First-principles data

Compound  Symmetry  Case  Theory  Remark  Result
Ni3Al  Pmmn  (001) surface, 8.6 Å film  DFT-r2SCAN  -  mean nearest-neighbour (NN) spacing 2.407 angstrom; slab thickness d between the centres of the outermost atoms 6.894 angstrom; closest atom–atom distance 2.363 angstrom
Ti3Ge(010) surface  Cmcm  9.1-Å-thick slab  DFT-r2SCAN  -  mean nearest-neighbour (NN) spacing 2.636 angstrom; slab thickness d between the centres of the outermost atoms 7.760 angstrom; closest atom–atom distance 2.583 angstrom
KCl3 (potassium trichloride)  P-1  (001) facet, 15.2-Å-thick slab  DFT-r2SCAN  -  mean nearest-neighbour (NN) spacing 2.480 angstrom; slab thickness d between the centres of the outermost atoms 14.39 angstrom; closest atom–atom distance 2.128 angstrom
Fr2Se3  Cmc21  (110) surface, 19.5 Å film  DFT-HSE06  -  mean nearest-neighbour (NN) spacing 2.874 angstrom; slab thickness d between the centres of the outermost atoms 18.95 angstrom; closest atom–atom distance 2.351 angstrom
Ta3S4(0001) surface  P63/m  8.3-Å-thick slab  DFT-r2SCAN  -  mean nearest-neighbour (NN) spacing 2.424 angstrom; slab thickness d between the centres of the outermost atoms 7.067 angstrom; closest atom–atom distance 2.301 angstrom
okayamalite (Ca2B2SiO7)  -  (100) facet, 3.5-Å-thick slab  DFT-HSE06  -  mean nearest-neighbour (NN) spacing 1.535 angstrom; slab thickness d between the centres of the outermost atoms 2.493 angstrom; closest atom–atom distance 1.313 angstrom
BaAu2ZnIn  I-4m2  (100) surface, 4.5 Å film  DFT-r2SCAN  -  mean nearest-neighbour (NN) spacing 2.766 angstrom; slab thickness d between the centres of the outermost atoms 2.951 angstrom; closest atom–atom distance 2.585 angstrom
PbFCl-type NdSF(001) surface  -  6.8-Å-thick slab  DFT-PBEsol  -  mean nearest-neighbour (NN) spacing 2.625 angstrom; slab thickness d between the centres of the outermost atoms 4.922 angstrom; closest atom–atom distance 2.489 angstrom
NbPd2Al3(101) surface  P4/mmm  11.3-Å-thick slab  DFT-r2SCAN  -  mean nearest-neighbour (NN) spacing 2.590 angstrom; slab thickness d between the centres of the outermost atoms 10.38 angstrom; closest atom–atom distance 2.500 angstrom
HoB12 (holmium dodecaboride)  Fm-3m  (001) facet, 3.7-Å-thick slab  DFT-PBEsol  -  mean nearest-neighbour (NN) spacing 1.737 angstrom; slab thickness d between the centres of the outermost atoms 2.451 angstrom; closest atom–atom distance 1.651 angstrom
ScOsGe(10-10) surface  P-62m  6.0-Å-thick slab  DFT-r2SCAN  -  mean nearest-neighbour (NN) spacing 2.560 angstrom; slab thickness d between the centres of the outermost atoms 4.606 angstrom; closest atom–atom distance 2.443 angstrom
Zr2TiGeO8(010) surface  Imm2  9.9-Å-thick slab  DFT-HSE06  -  mean nearest-neighbour (NN) spacing 1.878 angstrom; slab thickness d between the centres of the outermost atoms 9.256 angstrom; closest atom–atom distance 1.720 angstrom
GdHg  -  slab model of the (110) surface, approximately 13 Å thick, with La on the outermost Gd sites  DFT-PBEsol  -  mean nearest-neighbour (NN) spacing 3.181 angstrom; vertical distance between the top and bottom atoms 10.81 angstrom; dNN between a substituted site and the rest of the film 3.209 angstrom
ordered AlAs0.6Sb0.4(11-20) surface  R3m  6.2-Å-thick slab  DFT-HSE06  -  mean nearest-neighbour (NN) spacing 2.486 angstrom; slab thickness d between the centres of the outermost atoms 4.915 angstrom; closest atom–atom distance 2.421 angstrom
ZrFe6Ge6(10-11) surface  P6/mmm  3.8-Å-thick slab  DFT-PBEsol  not the ground state  mean nearest-neighbour (NN) spacing 2.371 angstrom; slab thickness d between the centres of the outermost atoms 4.473 angstrom; closest atom–atom distance 2.309 angstrom
MgHfO3 (magnesium hafnate)  R-3  (10-11) facet, 17.5-Å-thick slab  DFT-HSE06  -  mean nearest-neighbour (NN) spacing 1.999 angstrom; slab thickness d between the centres of the outermost atoms 16.72 angstrom; closest atom–atom distance 1.884 angstrom
Rb2KAt3(11-20) surface  P-3m1  5.2-Å-thick slab  DFT-HSE06  -  mean nearest-neighbour (NN) spacing 3.558 angstrom; slab thickness d between the centres of the outermost atoms 2.777 angstrom; closest atom–atom distance 3.486 angstrom
Au3Ga2Al  -  slab model of the (001) surface, t_film ≈ 10 Å, surface ∥ parent {001}_tet, Pt replacing the outermost Au  DFT-PBEsol  -  mean nearest-neighbour (NN) spacing 2.503 angstrom; vertical distance between the top and bottom atoms 8.386 angstrom; dNN between a substituted site and the rest of the film 2.356 angstrom
SrZnAsF(100) surface  P4/nmm  8.1-Å-thick slab  DFT-HSE06  -  mean nearest-neighbour (NN) spacing 2.438 angstrom; slab thickness d between the centres of the outermost atoms 6.377 angstrom; closest atom–atom distance 2.374 angstrom
ScNiGa2  Cmcm  (010) surface, 14.2 Å film  DFT-r2SCAN  -  mean nearest-neighbour (NN) spacing 2.503 angstrom; slab thickness d between the centres of the outermost atoms 12.46 angstrom; closest atom–atom distance 2.423 angstrom
TiTa4W5  P4/mmm  (110) surface, 9.0 Å film  DFT-r2SCAN  -  mean nearest-neighbour (NN) spacing 2.717 angstrom; slab thickness d between the centres of the outermost atoms 6.775 angstrom; closest atom–atom distance 2.657 angstrom
Ru3Co  P63/mmc  (10-10) surface, 9.1 Å film  DFT-PBEsol  -  mean nearest-neighbour (NN) spacing 2.537 angstrom; slab thickness d between the centres of the outermost atoms 7.437 angstrom; closest atom–atom distance 2.520 angstrom
BeZn3SeTe3(010) surface  Cm  8.3-Å-thick slab  DFT-HSE06  -  mean nearest-neighbour (NN) spacing 2.432 angstrom; slab thickness d between the centres of the outermost atoms 7.166 angstrom; closest atom–atom distance 2.147 angstrom
Ti4AlSb  -  slab model of the (110) surface, thickness ≈ 10 Å, indices referred to the ordered cell, Sc substituted for the outermost Ti  DFT-PBEsol  -  mean nearest-neighbour (NN) spacing 2.819 angstrom; vertical distance between the top and bottom atoms 9.319 angstrom; dNN between a substituted site and the rest of the film 2.859 angstrom
Ta4Ga2C  -  (100) film, about 7 Å thick (on the ordered crystal's own axes), with Nb for the outermost Ta  DFT-PBEsol  -  mean nearest-neighbour (NN) spacing 2.263 angstrom; vertical distance between the top and bottom atoms 5.549 angstrom; dNN between a substituted site and the rest of the film 2.084 angstrom
LaNi2Al5  Immm  (010) surface, 7.0 Å film  DFT-r2SCAN  -  mean nearest-neighbour (NN) spacing 2.467 angstrom; slab thickness d between the centres of the outermost atoms 5.920 angstrom; closest atom–atom distance 2.296 angstrom
PuOF (plutonium oxyfluoride)  P4/nmm  (100) facet, 9.8-Å-thick slab  DFT-PBEsol  -  mean nearest-neighbour (NN) spacing 2.306 angstrom; slab thickness d between the centres of the outermost atoms 7.720 angstrom; closest atom–atom distance 2.192 angstrom
Cu2HgSiSSe3(010) surface  Cm  8.0-Å-thick slab  DFT-HSE06  -  mean nearest-neighbour (NN) spacing 2.283 angstrom; slab thickness d between the centres of the outermost atoms 8.114 angstrom; closest atom–atom distance 2.166 angstrom
Pd4Ag(001) surface  Immm  6.9-Å-thick slab  DFT-r2SCAN  -  mean nearest-neighbour (NN) spacing 2.694 angstrom; slab thickness d between the centres of the outermost atoms 5.415 angstrom; closest atom–atom distance 2.690 angstrom
In5P2As3  C2  (100) surface, 14.2 Å film  DFT-HSE06  -  mean nearest-neighbour (NN) spacing 2.577 angstrom; slab thickness d between the centres of the outermost atoms 13.16 angstrom; closest atom–atom distance 2.388 angstrom
PtZn3  -  slab model of the (100) surface, approximately 8 Å thick, with Pd on the outermost Pt sites  DFT-PBEsol  -  mean nearest-neighbour (NN) spacing 2.610 angstrom; vertical distance between the top and bottom atoms 5.648 angstrom; dNN between a substituted site and the rest of the film 2.546 angstrom
Hf6AuAs2(10-10) surface  P-62m  6.4-Å-thick slab  DFT-r2SCAN  -  mean nearest-neighbour (NN) spacing 2.787 angstrom; slab thickness d between the centres of the outermost atoms 4.775 angstrom; closest atom–atom distance 2.763 angstrom